{"formula": "Ge atom occupying an Cu site in amorphous Cu50Zr50", "case": "site-averaged", "xc": "RPBE on r2SCAN geometries", "remark": "not checked against measurements; a learned potential made the glass; some hops end in hardly any well; only 2 sites gave a value; sites were chosen for an easy hop of the host's atom", "jump barrier into an adjacent copper vacancy [eV]": 0.22}